| crystal | system | theory | remark | result |
|---|---|---|---|---|
| otherwise H-covered AlN(0001) | reaction H2O(g) + C2H5* → OH* + C2H6(g) (exchange with a surface group; the molecule's H atom bonds to the surface group's C atom, and the rest of the molecule stays on the surface) at a surface Al atom, H on three top atoms in four, a neighbouring Al bears H, 1.00 nm² cell | r²SCAN+rVV10 | the surface rearranged as it relaxed | change in outward dipole moment per cell from the initial surface to the transition state 0.25 e Å; Δμ⊥ per cell after the step vs. the surface before it (positive outward, any gas product removed) -0.08 e Å |
| hexagonal La2O3(0001) with no adsorbates | etch step *OH + *OH → *O + H2O(g) (H2O forming from OH and a neighbouring OH; once the site has reacted with 2 HBr), periodic slab with a lateral area of 1.20 nm² | r²SCAN+rVV10 | - | change in outward dipole moment per cell from the initial surface to the transition state 0.02 e Å; top of the slab's occupied states relative to vacuum at the end of the step, with any evolved gas removed -6.51 eV; lowest unoccupied orbital energy ε_LUMO of the slab relative to E_vac (post-step, any volatile product removed) -2.41 eV; change in supercell dipole along the outward surface normal, from the pre-reaction surface to the post-reaction surface free of gaseous products -0.07 e Å |
| (110)-oriented silicon in which every top surface atom carries one H atom | etch step (*Si)SiH3 → *SiH + SiH2(g) (SiH2 leaving; once the site has reacted with 2 H2), periodic slab with a lateral area of 1.25 nm² | r²SCAN+rVV10 | may include the relief of strain in an etched pit | change in supercell dipole along the outward surface normal, from the pre-reaction surface to the post-reaction surface free of gaseous products 0.00 e Å |
| hydrogen-terminated Si(001)-2×1 surface | reaction GeH3SiH3(g) + H* → SiH3* + GeH4(g) (exchange with a surface group; the molecule's Si atom gives one of its own H atoms to the leaving group, and takes the surface's) at a surface Ge atom next to Si, periodic cell with a 2.36 nm² cross section | r²SCAN+rVV10 | - | change in outward dipole moment per cell from the initial surface to the transition state 0.06 e Å; TS partial charge on the reacting Si atom (Hirshfeld partitioning) 0.08 e; Δμ⊥ per cell after the step vs. the surface before it (positive outward, any gas product removed) 0.02 e Å |